First-principles data

| compound | symmetry | system | functional | remark | heat of formation [eV atom⁻¹] |
|---|---|---|---|---|---|
| monoclinic MoNiB₂ | P2₁/m, no. 11 | - | DFT-LDA | doubtful: it includes the strain energy of another functional's geometry | -0.44 |
| BaEuTi2O5 | I4mm | - | r2SCAN meta-GGA | - | -3.16 |
| monoclinic Sn₄Hg₂SeS₂Te₃ | Pm, no. 6 | - | HSE06 hybrid DFT | - | -0.27 |
| trigonal In₂AlNAs₂ | P3m1, no. 156 | - | HSE06 hybrid DFT | doubtful: it includes the strain energy of another functional's geometry | -0.12 |
| orthorhombic ZrTiGe | Ima2, no. 46 | - | DFT (PBEsol) | - | -0.68 |
| monoclinic Ag₃Pt₂Cu₃ | C2/m, no. 12 | - | r2SCAN meta-GGA | - | 0.02 |
| rhombohedral Bi₂SbTe | R3̄m, no. 166 | - | DFT-LDA | doubtful: it relaxed to a cell whose proportions differ from the given one's by over 8% | -0.03 |
| monoclinic Bi₃InSb₂Te₉ | Cm, no. 8 | nanosheet, 1 layer | r²SCAN+D3(BJ) | - | -0.18 |
| AgCrTe2 | R-3m | - | r²SCAN+rVV10 | - | -0.22 |
| tetragonal Y₂NBi | P4/nmm, no. 129 | - | DFT (PBEsol) | - | -1.38 |
| monoclinic ZrSn₂PtSe₈ | C2, no. 5 | - | r²SCAN+rVV10 | - | -0.68 |
| Ba3Sr2CaPd3Ag3 | C2 | - | vdW-DF | - | -0.58 |
| orthorhombic Ru₅AuGa₆ | Immm, no. 71 | - | DFT (PBEsol) | - | -0.32 |
| monoclinic Ca₂ZnCdP₂ | P2/m, no. 10 | - | r2SCAN meta-GGA | - | -0.84 |
| HfSbTe4 | C2/m | - | MACE-MPA-0 (machine-learned potential) | doubtful: it includes the strain energy of another functional's geometry | -0.46 |
| Lu2Ge2O7 | C2/m | - | HSE06 hybrid DFT | - | -2.70 |